DFT results

Task: estimate the HSE result for a (001) slab of Ga2La3Ge4 (≈8-Å-thick layer with the outermost Ga substituted by Sn, indices in the ordered crystal's lattice basis).
Answer: computed band gap 0.00 eV

Task: estimate the GGA-PBEsol result for Au4CuGa2 (space group Pbam).
Answer: lowest optical phonon frequency at Γ (imaginary shown as negative) 27.55 1/cm

Q: What does LDA give for a (110)-oriented surface of Al2ScLa (space group P4/mmm) (5.0 Å thin film) (remark: doubtful: it includes the strain energy of another functional's geometry)?
A: The surface energy γ is 1.22 J m⁻².

Task: estimate the RS-DDH result for TlHCl2 (space group P2_1/m).
Answer: computed maximum bandgap in the neighbourhood of the Fermi energy 5.393 eV and computed energy gap between occupied and unoccupied states 5.393 eV

Task: estimate the r²SCAN result for the Se_{S} defect (site 6 of 6) in Sn2Pb3MgS6 (space group P3m1) (site fraction 1/18) (remark: doubtful: the cells may differ in a second way, such as a distortion that only some of them made, so their differences needn't come from the stated change).
Answer: energy of substitution -0.02 eV

Task: estimate the TPSS result for a neutral Al-on-In antisite (site 4 of 5) in In5AlN6 (space group P3m1) (36-atom cell, from the pure elements) (remark: doubtful: it includes the strain energy of another functional's geometry).
Answer: E_form -3.19 eV

Task: estimate the r2SCAN+rVV10 result for the neutral V_{Sn} defect in Cr2SnTe4 (space group I4_1/amd) (vs. pure elements, 28 atoms/cell) (remark: doubtful: it includes the strain energy of another functional's geometry).
Answer: E_form -0.01 eV

Q: What does r²SCAN give for a (11-20)-oriented surface of Li2KAsBr6 (space group R-3) (13.4 Å thin film) (remark: doubtful: it includes the strain energy of another functional's geometry)?
A: The surface energy γ is 0.16 J m⁻².

Q: What does HSE06+D3(BJ) give for a 2D slab of GaSF (space group R3m) (number of layers: 2) (remark: doubtful)?
A: The CBM depth below vacuum is 3.00 eV.

Task: estimate the HSE result for PtCaSi (space group P2_13).
Answer: DOS near E_F (about ±0.4 eV) 0.219 states/eV per atom

Task: estimate the HISS result for the (100) surface of PbSn4S5 (space group I4) (4.6 Å film).
Answer: IP 5.08 eV

Task: estimate the PET-OMat-S+D3(BJ) (machine-learned potential) result for TiBrCl (space group Cm).
Answer: G_VRH 19.38 GPa, E_VRH 48.61 GPa, maximum zone-centre vibrational frequency of the computational cell 365.4 1/cm, mixing energy relative to TiCl2 and TiBr2 in the R3m structure 4.668 meV/atom and Poisson's ratio (Voigt–Reuss–Hill average) 0.254

Task: estimate the GGA-PBEsol result for GaIn5AsPSb4 (space group Cm).
Answer: enthalpy of formation -0.09 eV/atom

Task: estimate the HSE result for a (001)-oriented surface of InLa2 (space group Pnma) (9.8 Å thin film) (remark: doubtful: it includes the strain energy of another functional's geometry).
Answer: surface energy γ 0.95 J m⁻²

Q: What does LDA give for a (001)-oriented surface of pyrite-type FeTe2 (15.4 Å thin film)?
A: The surface energy γ is 1.07 J m⁻².

Task: estimate the GGA-PBEsol result for a (110)-oriented surface of Ru2MoSi (space group P4/mmm) (4.0 Å thin film).
Answer: surface energy γ 2.75 J m⁻²